{"formula": "hydrogenated amorphous silicon carbonitride (SiCN:H) with 39% H (modelled as Si36N22C28H54)", "case": "reaction Si-H + NH3 → Si-NH2 + H2 of one molecule with one Si-H bond, at one 1.5 Å bond picked for a low transition state, with the attacked Si bonded to 2 H, 1 N and 1 C, and the leaving H to 1 Si, at the transition state", "xc": "r2SCAN+rVV10", "remark": "the glass is a bond-switching model; the highest of 2 saddles", "Bader charge on the attacked Si atom [e]": 2.83, "AIM charge on the departing hydrogen atom [e]": -0.61, "partial charge (Bader) on the molecule's N [e]": -1.43, "QTAIM charge of the transferred H atom [e]": 0.48}